Calculated properties

We ran rev-vdW-DF2 on an adsorbed Cl atom on the Si-terminated NbSi2(10-12) surface precovered with 6.5 Br atoms/nm² (surface cell area 1.53 nm²) (remark: the surface itself rearranges) and found that its shortest bond from adsorbate Cl to surface Si is 2.12 Å.